DFT results

Ca2MnNbO6 (P21/m) by r2SCAN+U => magnetic moment per atom 0.00 μ_B/atom
CaZnAl2 (Cmcm, No. 63) by r2SCAN => ωp 4.00 eV, r.m.s. Fermi speed 6.51 ×10⁵ m/s, resistivity–mean free path product (ρλ) 21.1 ×10⁻¹⁶ Ω m², smallest principal plasma frequency 2.65 eV, maximum plasma energy ħω_p 5.40 eV, ρ × λ (best axis) 12.2 ×10⁻¹⁶ Ω m²
FeGaCl6 (Cm, No. 8) by r2SCAN+U+rVV10 => nearest-neighbour bond length d(Ga–Cl) 2.11 Å, nearest-neighbour bond length d(Fe–Cl) 2.13 Å
Sr4HgF10 (I4/m, No. 87) by r2SCAN => CBM effective mass 1.10 m_0